{"formula": "solid Fe(C6H5O)(C5H5) (C6H5O has SMILES [O-]C=C1C=CC=C1)", "case": "molecular lattice, space group P212121, primitive-cell Z = 4", "xc": "rev-vdW-DF2", "remark": "this method missed its lab check on differences between like compounds", "vibrational zero-point energy of the vapour relative to the solid [kJ/mol]": -4.1}
{"formula": "solid In(C7H14NOS)3 (C7H14NOS has SMILES CC(C)N(C(=O)[S-])C(C)C)", "case": "2 formula units per primitive cell of the P-1 molecular crystal", "xc": "rev-vdW-DF2", "remark": "this method missed its lab check on differences between like compounds", "vibrational zero-point energy of the vapour relative to the solid [kJ/mol]": -4.0}